compound, case, functional, remark, result
the aqueous cleavage of the Ga-As bond of GaCl2(H2O)-AsH2 (a cluster model of GaAs) by HCl, "3 further explicit waters, etchant at 1 mol/L, its parts already together, a path on which the metal first binds the new group", PBE0-D3(BJ)/SMD//B3LYP-D4, "this method missed its lab check; the metal has fewer neighbors than in many solids, so may react far more easily than its film; the metal may hold too few waters; ωB97M-V's barriers on metals are below measured ones", "Gibbs free energy barrier at 25 °C (largest rise from the reactants or any preceding minimum) 44.0 kJ/mol; log10 k (Eyring, per bond, k in s⁻¹, 25 °C, 1 M preassociated etchant) 5.1"
tetragonal polymorph of Hf0.5Zr0.5O2 (P42/nmc) with titanium replacing 18.8% of the host cations, "stress-free, one quasi-random Hf13Zr13Ti6O64 cell", PBEsol, "not checked against measurements; the tetragonal cell is distorted, and is tetragonal only on average; the cell is held, and may deform if free", direction-averaged optical permittivity 5.60